First-principles data

Mo(N(CH3)2)4 adsorbed on Mo(110) precovered with 9.1 O per nm², in-plane cell area 1.75 nm² / optB88-vdW//rev-vdW-DF2 (remark: the same calculation in rev-vdW-DF2 missed its lab check on clean surfaces; an adsorbed state may be short-lived) / E_ads − E_ads(clean surface), positive if weaker 0.56 eV
NH3 adsorbed on Ru(0001) precovered with 1.9 chd per nm², 1.59 nm² cell, chd: 1,3-cyclohexadiene / RPBE//rev-vdW-DF2 (remark: the same calculation in rev-vdW-DF2 missed its lab check on clean surfaces; the clean surface's cell may differ in width) / E_ads − E_ads(clean surface), positive if weaker 0.38 eV